First-principles data

Gold at the zirconium position in 1T-ZrTe₂ [P-3m1] (1 in 9) was studied in r2SCAN+rVV10, where its D(E) averaged from about 0.4 eV below to about 0.4 eV above E_F equals 0.290 states/eV per atom.

CaMnSb2 [P4/nmm] was studied in r2SCAN+rVV10 (remark: not the ground state; doubtful), where its D(E) averaged from about 0.4 eV below to about 0.4 eV above E_F equals 0.467 states/eV per atom.

Within BLYP, Zr substituting for Ca in Ca2Pd3Zn [R-3m] (1 in 8) is found to have a D(E) averaged from about 0.4 eV below to about 0.4 eV above E_F of 0.473 states/eV per atom.

Within PBEsol+SOC, Ta₄AlC₃ [P6₃/mmc] is found to have a D(E) averaged from about 0.4 eV below to about 0.4 eV above E_F of 0.300 states/eV per atom.

Cadmium at the calcium position (3-fold site) in Ca₈Pt₅Au [I-4] (1 in 16) was studied in PBEsol, where its D(E) averaged from about 0.4 eV below to about 0.4 eV above E_F equals 0.385 states/eV per atom.

Within r²SCAN, a neutral missing iron atom in HfRuFeGa [F-43m] (32-atom cell) is found to have a D(E) averaged from about 0.4 eV below to about 0.4 eV above E_F of 0.591 states/eV per atom, a spin polarization near E_F of -40.34 %, a net spin magnetisation per cell of 8.904 Bohr magnetons and a highest spin moment of any atom of 2.820 Bohr magnetons.

Antimony at the cobalt position in PtCoO₂ delafossite (1 in 7) was studied in r²SCAN, where its D(E) averaged from about 0.4 eV below to about 0.4 eV above E_F equals 0.436 states/eV per atom.

Within r2SCAN-L, chlorine at the selenium position (site 1 of 3) in ordered NbWS₂.₅Se₁.₅ [P1] (1 in 6) is found to have a D(E) averaged from about 0.4 eV below to about 0.4 eV above E_F of 0.429 states/eV per atom.

Nickel at the copper position (next to 8 Al and 3 Co) in IrCoCu₂Al₆ [P3m1] (25% Ni) was studied in r2SCAN+rVV10, where its D(E) averaged from about 0.4 eV below to about 0.4 eV above E_F equals 0.331 states/eV per atom.

Within r²SCAN, WMo₂CrN₄ [P-6m2] is found to have a D(E) averaged from about 0.4 eV below to about 0.4 eV above E_F of 0.521 states/eV per atom.

Within HSE06+D3(BJ), 4Ha-TaSe₂ is found to have a D(E) averaged from about 0.4 eV below to about 0.4 eV above E_F of 0.545 states/eV per atom.

Within PBEsol, silicon at the arsenic position in CuAsSe [Pnma] (1 in 8) is found to have a D(E) averaged from about 0.4 eV below to about 0.4 eV above E_F of 0.198 states/eV per atom.

TiTa₆Nb₂ [P-3m1] was studied in HSE06, where its D(E) averaged from about 0.4 eV below to about 0.4 eV above E_F equals 1.078 states/eV per atom.

Phosphorus at the sulfur position (next to 2 Mo and 1 Zr) in ordered ZrW₀.₅Mo₀.₅S₄ [Pmm2] (1 in 16) was studied in LDA, where its D(E) averaged from about 0.4 eV below to about 0.4 eV above E_F equals 0.492 states/eV per atom.

A neutral hydrogen interstitial defect in AlSi₂O₆ [C222] (36-atom cell) was studied in BLYP, where its D(E) averaged from about 0.4 eV below to about 0.4 eV above E_F equals 0.499 states/eV per atom.

Y₉In₃N₂ [P-3m1] was studied in PBEsol, where its D(E) averaged from about 0.4 eV below to about 0.4 eV above E_F equals 0.668 states/eV per atom.